Relaxed structures from a DFT study of Sn on Ga's site at the Ga core of the Frank partial of vacancy type in GaAs (F-43m)

They can include metastable forms and reference structures, such as a clean host or a free molecule. Learned potentials proposed many of the starting structures, and made any amorphous part.

The defect in the dipole's cell (As308Ga307Sn, charge +1), relaxed in r2SCAN:
616
Lattice="21.3215 -21.2769 -1.8854 20.0624 21.2769 1.9412 0 0 16.0337" pbc="T T T"
As 23.969 -11.877 0.05
Ga 26.288 -11.045 0.028
As 26.292 -8.586 0.032
Ga 28.541 -7.624 0.006
As 33.071 -7.457 0.032
Ga 7.865 -6.638 0.044
As 28.515 -5.214 0.021
Ga 24.008 -4.558 0.042
As 7.915 -4.169 0.032
Ga 30.562 -3.897 0.033
Ga 10.278 -3.618 -0.031
Ga 3.353 -2.955 0.03
As 24.097 -2.117 0.046
Ga 26.375 -1.287 0.027
As 3.497 -0.471 0.042
As 37.716 -0.355 0.05
As 19.107 -18.342 0.091
Ga 21.494 -17.58 0.094
As 21.583 -15.117 0.072
Ga 23.94 -14.34 0.06
Ga 16.949 -14.1 0.077
As 17.002 -11.636 0.07
Ga 19.348 -10.951 0.065
Ga 12.432 -10.401 0.078
As 19.379 -8.501 0.063
As 12.446 -7.948 0.09
Ga 21.701 -7.761 0.053
Ga 14.814 -7.391 0.059
Ga 35.275 -6.263 0.051
As 21.707 -5.314 0.054
As 14.846 -4.96 0.061
Ga 17.19 -4.331 0.067
As 35.283 -3.736 0.051
Ga 37.642 -2.851 0.055
As 17.241 -1.912 0.089
Ga 29.563 -1.707 0.051
Ga 19.553 -1.178 0.074
Ga 12.701 -0.597 0.094
As 26.491 1.106 0.137
Ga 14.951 2.119 0.216
As 12.599 1.735 0.867
Ga 9.469 7.567 1.786
As 7.358 6.182 1.938
As 14.09 7.655 1.923
As 9.532 10.025 1.875
As 16.305 11.027 1.949
Ga 11.684 11.33 1.912
Ga 27.458 -14.293 2.035
As 27.473 -11.79 2.04
Ga 29.686 -10.628 2.014
As 29.762 -8.164 2.031
Ga 25.151 -7.774 2.04
Ga 31.894 -6.791 2.04
As 25.153 -5.321 2.043
Ga 27.414 -4.403 2.028
As 31.894 -4.277 2.04
As 4.505 -3.833 2.033
Ga 6.894 -3.165 2.034
Ga 34.06 -2.935 2.047
As 27.739 -1.971 2.034
As 7.173 -0.652 2.023
As 34.074 -0.305 2.041
Ga 4.813 0.317 2.021
Ga 31.892 0.998 2.037
As 4.968 2.818 2.01
As 32.162 3.48 2.024
Ga 7.374 3.606 2.018
Ga 34.549 4.035 2.024
As 25.305 4.37 2.032
As 18.531 4.526 2.044
Ga 27.653 4.936 2.027
Ga 20.814 5.313 2.035
As 34.654 6.52 2.013
As 27.728 7.366 2.006
As 20.841 7.749 1.994
Ga 30.108 7.869 2.008
Ga 23.151 8.496 2.005
Ga 16.332 8.586 1.963
As 30.125 10.324 1.999
As 23.185 10.934 1.984
Ga 25.526 11.61 1.99
Ga 18.609 11.869 1.964
As 25.562 14.056 1.978
As 18.636 14.324 1.955
Ga 20.975 15.107 1.966
As 21.044 17.566 1.959
As 22.68 -18.407 2.102
Ga 17.941 -17.489 2.094
As 25.117 -15.149 2.067
As 18.064 -15.011 2.081
Ga 20.425 -14.278 2.078
As 20.479 -11.815 2.068
As 13.548 -11.334 2.071
Ga 22.815 -11.049 2.056
Ga 15.901 -10.716 2.074
As 22.841 -8.59 2.054
As 15.923 -8.266 2.074
As 8.959 -7.565 2.055
Ga 18.269 -7.625 2.068
Ga 11.309 -6.963 2.064
As 18.293 -5.188 2.071
As 11.323 -4.48 2.07
Ga 20.606 -4.46 2.061
Ga 13.732 -4.116 2.067
As 20.685 -2.021 2.064
As 13.705 -1.721 2.075
Ga 22.989 -1.259 2.057
Ga 16.08 -1.077 2.082
Ga 38.955 0.456 2.052
As 22.982 1.172 2.053
As 16.247 1.314 2.094
Ga 25.274 1.969 2.082
Ga 18.508 2.097 2.07
Ga 13.989 5.262 2.127
As 11.567 4.746 2.538
As 12.741 1.496 3.386
As 10.846 6.884 3.662
Ga 12.893 8.279 3.905
As 12.89 10.712 3.923
As 15.148 14.25 3.943
As 17.503 17.599 3.949
As 19.971 20.877 3.949
Ga 26.275 -11.045 4.045
As 26.283 -8.584 4.047
As 12.448 -7.936 4.045
Ga 28.516 -7.591 4.028
As 33.076 -7.47 4.042
As 28.502 -5.191 4.04
Ga 24.012 -4.552 4.049
Ga 30.559 -3.892 4.041
As 35.282 -3.736 4.049
Ga 3.354 -2.958 4.029
Ga 29.562 -1.701 4.037
Ga 26.374 -1.24 4.042
As 3.502 -0.475 4.001
Ga 1.164 0.397 3.996
As 30.541 0.501 4.039
Ga 35.366 0.518 4.038
Ga 15.033 2.112 4.028
As 8.553 2.613 4.046
As 35.62 3.049 4.032
Ga 3.749 3.651 3.996
As 28.74 4.12 4.045
As 21.912 4.456 4.038
Ga 31.129 4.486 4.039
Ga 17.425 5.35 4.047
As 31.213 6.941 4.018
Ga 33.579 7.484 4.02
As 24.271 7.63 4.003
As 17.434 7.782 3.987
Ga 26.611 8.282 3.99
Ga 19.728 8.592 3.999
As 26.642 10.713 3.987
As 19.746 11.038 3.975
Ga 29.017 11.254 4
Ga 15.128 11.772 3.952
Ga 22.071 11.804 3.985
As 22.119 14.258 3.973
Ga 24.473 14.972 3.984
Ga 17.466 15.13 3.956
Ga 19.872 18.401 3.958
As 19.109 -18.343 4.102
Ga 21.496 -17.583 4.107
As 21.581 -15.12 4.085
Ga 23.937 -14.344 4.075
Ga 16.947 -14.105 4.082
As 23.961 -11.879 4.063
As 17.002 -11.641 4.075
Ga 19.348 -10.952 4.072
Ga 12.438 -10.389 4.06
As 19.381 -8.501 4.07
Ga 21.703 -7.76 4.06
Ga 14.813 -7.37 4.084
Ga 7.858 -6.635 4.059
Ga 35.275 -6.264 4.057
As 21.712 -5.313 4.061
As 14.838 -4.934 4.094
Ga 17.188 -4.326 4.077
As 7.9 -4.163 4.063
Ga 37.64 -2.849 4.063
As 24.108 -2.116 4.055
As 17.244 -1.907 4.067
Ga 19.555 -1.168 4.059
Ga 12.706 -0.789 4.135
As 37.712 -0.353 4.054
Ga 8.246 0.112 4.148
As 26.404 1.143 4.059
As 19.556 1.263 4.093
Ga 21.85 2.024 4.058
As 15.167 4.504 4.086
Ga 24.214 5.203 4.051
Ga 10.268 -3.642 4.177
Ga 11.026 3.091 4.251
As 10.351 -1.224 4.816
Ga 28.622 1.83 4.8
Ga 9.555 7.325 5.786
As 9.598 9.874 5.832
As 7.346 6.145 5.901
As 13.989 7.525 5.938
Ga 11.684 11.308 5.925
Ga 27.492 -14.314 6.048
As 27.488 -11.807 6.036
Ga 29.715 -10.674 5.957
As 29.776 -8.195 6.004
Ga 31.892 -6.789 6.038
Ga 27.41 -4.385 6.046
As 31.894 -4.272 6.046
As 4.469 -3.848 6.042
As 27.748 -1.955 6.045
As 34.131 -0.334 6.049
Ga 4.665 0.338 6.03
Ga 31.944 0.878 6.039
Ga 25.218 1.916 6.039
As 4.952 2.82 6
As 32.157 3.417 6.03
Ga 7.375 3.598 6.018
Ga 34.532 4.026 6.034
As 25.344 4.344 6.028
Ga 27.673 5.067 6.025
Ga 20.801 5.299 6.042
As 34.651 6.512 6.026
As 27.712 7.462 6.012
As 20.854 7.739 5.998
Ga 30.109 7.889 6.015
Ga 16.244 8.518 5.98
Ga 23.164 8.489 6.003
As 30.133 10.34 6.007
As 23.187 10.928 5.989
As 16.28 10.981 5.962
Ga 25.531 11.589 5.997
Ga 18.587 11.846 5.975
As 25.561 14.041 5.99
As 18.626 14.308 5.964
Ga 20.967 15.1 5.972
As 21.042 17.561 5.963
As 22.692 -18.406 6.114
Ga 17.939 -17.488 6.102
As 25.136 -15.15 6.075
As 18.061 -15.009 6.09
Ga 20.421 -14.277 6.086
As 20.477 -11.814 6.077
As 13.538 -11.313 6.077
Ga 22.812 -11.045 6.067
Ga 15.899 -10.729 6.079
As 22.84 -8.586 6.064
As 15.924 -8.285 6.076
Ga 25.149 -7.767 6.052
As 8.973 -7.572 6.061
Ga 18.268 -7.629 6.074
Ga 11.358 -7.091 6.077
As 25.153 -5.315 6.054
As 18.291 -5.194 6.077
As 11.41 -4.664 6.084
Ga 20.603 -4.463 6.065
Ga 13.744 -4.012 6.1
Ga 6.836 -3.166 6.064
Ga 34.075 -2.95 6.054
As 20.661 -2.028 6.067
As 13.854 -1.568 6.142
Ga 22.971 -1.263 6.055
Ga 16.202 -1.034 6.087
As 6.924 -0.637 6.084
Ga 38.963 0.453 6.059
As 22.943 1.166 6.051
As 16.052 1.369 6.133
Ga 18.381 2.112 6.079
As 18.504 4.537 6.07
Ga 13.897 5.077 6.073
As 12.105 3.438 6.386
As 10.381 -1.188 7.342
Ga 28.623 1.833 7.273
As 10.702 6.863 7.843
Ga 12.827 8.201 7.936
As 12.873 10.662 7.935
Ga 26.288 -11.045 8.045
As 26.292 -8.586 8.049
Ga 28.541 -7.624 8.023
As 33.071 -7.457 8.048
As 28.515 -5.214 8.036
As 7.915 -4.17 8.049
Ga 10.278 -3.618 7.985
Ga 3.353 -2.955 8.047
Ga 29.563 -1.703 8.03
Ga 26.371 -1.235 8.041
Ga 8.332 0.207 7.964
Ga 1.162 0.398 8.035
As 30.54 0.501 8.037
As 26.405 1.148 8.021
Ga 21.854 2.021 8.047
As 8.585 2.821 8.046
As 35.62 3.046 8.038
Ga 3.769 3.651 8.005
As 28.739 4.126 8.01
As 21.919 4.453 8.038
Ga 31.13 4.487 8.017
Ga 24.219 5.202 8.006
As 31.213 6.943 8.017
Ga 33.575 7.499 8.023
As 24.268 7.629 8.011
As 17.443 7.782 7.981
Ga 26.609 8.279 8.031
Ga 19.735 8.589 7.99
As 26.639 10.71 8.012
As 19.746 11.035 7.98
Ga 29.011 11.251 8.01
Ga 15.108 11.757 7.957
Ga 22.069 11.8 7.988
As 15.141 14.244 7.951
As 22.109 14.251 7.98
Ga 24.459 14.961 7.987
Ga 17.462 15.129 7.963
As 17.505 17.6 7.955
Ga 19.878 18.404 7.965
As 19.995 20.88 7.956
As 19.107 -18.342 8.107
Ga 21.494 -17.58 8.11
As 21.583 -15.117 8.089
Ga 23.94 -14.34 8.076
Ga 16.949 -14.1 8.093
As 23.969 -11.877 8.066
As 17.002 -11.635 8.087
Ga 19.348 -10.95 8.081
Ga 12.432 -10.401 8.094
As 19.379 -8.5 8.079
As 12.446 -7.947 8.106
Ga 21.701 -7.758 8.069
Ga 14.815 -7.39 8.075
Ga 7.865 -6.638 8.06
Ga 35.274 -6.263 8.068
As 21.709 -5.312 8.069
As 14.847 -4.959 8.077
Ga 24.009 -4.55 8.057
Ga 17.191 -4.33 8.082
Ga 30.56 -3.894 8.052
As 35.282 -3.735 8.066
Ga 37.641 -2.85 8.072
As 24.106 -2.114 8.053
As 17.244 -1.911 8.104
Ga 19.556 -1.174 8.081
Ga 12.7 -0.597 8.11
As 3.497 -0.471 8.059
As 37.713 -0.355 8.065
Ga 35.367 0.516 8.059
As 19.562 1.257 8.051
As 15.108 4.521 8.117
Ga 17.38 5.353 8.077
Ga 14.949 2.118 8.229
Ga 10.725 4.358 8.163
As 12.596 1.735 8.882
Ga 9.469 7.566 9.803
As 14.089 7.654 9.94
As 9.532 10.025 9.892
Ga 11.684 11.33 9.928
Ga 29.686 -10.629 10.032
As 29.762 -8.164 10.048
Ga 27.414 -4.403 10.041
As 4.505 -3.834 10.049
As 27.738 -1.971 10.043
As 7.173 -0.652 10.04
Ga 4.813 0.317 10.038
Ga 31.892 0.998 10.039
Ga 25.273 1.969 9.999
As 4.968 2.818 10.027
As 32.163 3.48 10.034
Ga 7.374 3.606 10.035
Ga 34.549 4.035 10.039
As 25.305 4.37 10.03
Ga 27.653 4.937 10.029
Ga 20.814 5.312 10.033
As 7.358 6.182 9.955
As 34.654 6.521 10.029
As 27.728 7.366 10.02
As 20.841 7.749 10.008
Ga 30.108 7.869 10.023
Ga 23.151 8.496 10.004
Ga 16.332 8.586 9.978
As 30.125 10.324 10.016
As 23.185 10.934 9.996
As 16.305 11.027 9.966
Ga 25.526 11.61 10.004
Ga 18.609 11.869 9.98
As 25.562 14.056 9.994
As 18.636 14.324 9.971
Ga 20.975 15.107 9.982
As 21.044 17.565 9.975
As 22.68 -18.407 10.119
Ga 17.942 -17.489 10.11
As 25.117 -15.149 10.084
As 18.064 -15.011 10.097
Ga 20.425 -14.278 10.094
Ga 27.458 -14.293 10.052
As 20.479 -11.815 10.084
As 27.473 -11.791 10.056
As 13.548 -11.334 10.087
Ga 22.815 -11.049 10.073
Ga 15.901 -10.716 10.09
As 22.841 -8.59 10.07
As 15.923 -8.266 10.091
Ga 25.151 -7.774 10.056
As 8.959 -7.564 10.072
Ga 18.27 -7.625 10.084
Ga 11.309 -6.962 10.08
Ga 31.894 -6.791 10.056
As 25.153 -5.321 10.057
As 18.294 -5.187 10.087
As 11.324 -4.479 10.087
Ga 20.607 -4.46 10.075
As 31.894 -4.277 10.057
Ga 13.732 -4.115 10.082
Ga 6.894 -3.165 10.051
Ga 34.06 -2.935 10.063
As 20.685 -2.021 10.075
As 13.704 -1.72 10.091
Ga 22.989 -1.258 10.055
Ga 16.079 -1.077 10.095
As 34.074 -0.305 10.056
Ga 38.955 0.455 10.067
As 22.982 1.172 10.053
As 16.247 1.314 10.105
Ga 18.507 2.097 10.069
As 18.531 4.526 10.058
Ga 13.989 5.261 10.143
As 11.567 4.745 10.557
As 12.741 1.497 11.401
As 10.847 6.883 11.679
As 26.489 1.101 11.942
Ga 12.894 8.279 11.922
As 12.89 10.711 11.94
Ga 28.516 -7.591 12.045
Ga 3.354 -2.958 12.045
Ga 29.562 -1.706 12.015
As 3.502 -0.475 12.017
Ga 1.164 0.397 12.013
Ga 21.823 2.035 12.023
Ga 15.034 2.112 12.042
As 35.621 3.049 12.048
Ga 3.749 3.65 12.013
Ga 24.196 5.226 12.017
As 31.215 6.941 12.034
Ga 33.581 7.484 12.036
As 24.268 7.646 12.012
As 17.434 7.782 12.003
Ga 26.614 8.285 11.999
Ga 19.728 8.592 12.012
As 26.643 10.716 12.003
As 19.746 11.038 11.992
Ga 29.018 11.255 12.016
Ga 15.128 11.772 11.968
Ga 22.071 11.802 11.999
As 15.148 14.249 11.96
As 22.119 14.257 11.989
Ga 24.473 14.971 12
Ga 17.466 15.13 11.973
As 17.503 17.599 11.965
Ga 19.872 18.4 11.974
As 19.971 20.877 11.965
As 19.109 -18.343 12.118
Ga 21.496 -17.583 12.124
As 21.581 -15.12 12.102
Ga 23.937 -14.344 12.091
Ga 16.948 -14.106 12.099
As 23.961 -11.879 12.08
As 17.002 -11.641 12.092
Ga 19.348 -10.953 12.089
Ga 26.275 -11.045 12.062
Ga 12.442 -10.387 12.076
As 26.283 -8.584 12.063
As 19.38 -8.502 12.086
As 12.45 -7.934 12.062
Ga 21.703 -7.762 12.076
As 33.076 -7.471 12.058
Ga 14.814 -7.37 12.101
Ga 7.858 -6.634 12.076
Ga 35.276 -6.265 12.073
As 21.71 -5.315 12.077
As 28.501 -5.191 12.055
As 14.837 -4.933 12.11
Ga 24.012 -4.56 12.065
Ga 17.187 -4.327 12.092
As 7.9 -4.162 12.08
Ga 30.56 -3.895 12.06
As 35.283 -3.737 12.065
Ga 37.641 -2.85 12.079
As 24.099 -2.119 12.063
As 17.241 -1.908 12.082
Ga 26.379 -1.292 12.057
Ga 19.552 -1.172 12.067
As 37.714 -0.353 12.069
As 30.564 0.489 12.054
Ga 35.369 0.518 12.05
As 19.539 1.261 12.101
As 8.553 2.612 12.063
As 28.746 4.119 12.053
As 15.166 4.504 12.104
As 21.903 4.462 12.052
Ga 31.139 4.484 12.053
Ga 17.424 5.351 12.06
Ga 10.268 -3.642 12.193
Ga 12.706 -0.788 12.151
Ga 8.246 0.111 12.165
Ga 11.026 3.09 12.27
As 10.351 -1.224 12.833
Ga 28.664 1.829 12.815
Ga 9.556 7.324 13.804
As 9.598 9.873 13.849
As 7.346 6.145 13.918
Ga 11.684 11.308 13.942
Ga 29.716 -10.673 13.974
As 29.776 -8.194 14.021
Ga 4.665 0.338 14.047
As 4.952 2.82 14.017
As 32.161 3.412 14.046
Ga 7.374 3.598 14.035
As 25.353 4.486 14.045
Ga 27.732 5.089 14.042
As 34.652 6.512 14.043
As 13.99 7.524 13.955
As 27.719 7.48 14.029
As 20.852 7.741 14.015
Ga 30.12 7.898 14.032
Ga 16.244 8.518 13.997
Ga 23.16 8.492 14.02
As 30.137 10.346 14.024
As 23.187 10.93 14.006
As 16.28 10.98 13.978
Ga 25.532 11.59 14.013
Ga 18.588 11.846 13.992
As 25.561 14.041 14.007
As 18.626 14.308 13.98
Ga 20.968 15.098 13.989
As 21.042 17.56 13.979
As 22.692 -18.406 14.131
Ga 17.94 -17.488 14.119
As 25.136 -15.15 14.092
As 18.061 -15.009 14.107
Ga 20.421 -14.277 14.103
Ga 27.492 -14.314 14.064
As 20.477 -11.814 14.094
As 27.488 -11.807 14.053
As 13.537 -11.314 14.095
Ga 22.812 -11.046 14.084
Ga 15.899 -10.731 14.096
As 22.84 -8.587 14.081
As 15.922 -8.287 14.093
Ga 25.149 -7.77 14.069
As 8.973 -7.571 14.078
Ga 18.266 -7.634 14.091
Ga 11.359 -7.091 14.094
Ga 31.893 -6.79 14.055
As 25.152 -5.316 14.071
As 18.284 -5.199 14.093
As 11.41 -4.664 14.101
Ga 20.596 -4.477 14.082
Ga 27.411 -4.389 14.063
As 31.896 -4.273 14.063
Ga 13.745 -4.012 14.117
As 4.469 -3.849 14.059
Ga 6.836 -3.166 14.081
Ga 34.078 -2.954 14.071
As 20.64 -2.041 14.084
As 27.752 -1.957 14.063
Ga 22.956 -1.32 14.072
Ga 16.202 -1.034 14.104
As 6.923 -0.637 14.101
As 34.145 -0.339 14.065
Ga 38.963 0.454 14.076
Ga 31.964 0.869 14.056
As 22.806 1.12 14.067
As 16.05 1.368 14.149
Sn 25.235 1.91 14.056
Ga 18.376 2.115 14.096
Ga 34.536 4.025 14.051
As 18.5 4.539 14.086
Ga 13.895 5.077 14.09
Ga 20.794 5.304 14.059
As 13.855 -1.568 14.159
As 12.106 3.434 14.404
Ga 28.664 1.83 15.29
As 10.381 -1.188 15.359
As 10.703 6.862 15.86
Ga 8.332 0.207 15.981
Ga 3.769 3.651 16.022
As 28.745 4.124 16.035
Ga 31.14 4.485 16.036
As 31.214 6.942 16.035
Ga 33.576 7.498 16.041
As 24.266 7.645 16.036
As 17.443 7.782 15.998
Ga 12.827 8.201 15.953
Ga 19.734 8.589 16.01
As 12.873 10.663 15.952
As 26.639 10.712 16.03
As 19.746 11.035 15.998
Ga 29.013 11.253 16.028
Ga 15.108 11.757 15.974
Ga 22.07 11.798 16.008
As 15.142 14.243 15.968
As 22.11 14.25 15.997
Ga 24.459 14.96 16.004
Ga 17.462 15.128 15.98
As 17.505 17.6 15.972
Ga 19.879 18.403 15.982
As 19.995 20.88 15.973
Ga 1.161 0.398 16.052
As 30.563 0.489 16.055
Ga 35.37 0.516 16.08
As 19.545 1.255 16.076
Ga 21.827 2.033 16.116
As 8.584 2.821 16.063
As 35.621 3.046 16.056
As 15.107 4.521 16.134
As 21.911 4.459 16.058
Ga 24.201 5.225 16.074
Ga 17.38 5.354 16.098
Ga 26.613 8.282 16.055
Ga 10.726 4.356 16.178
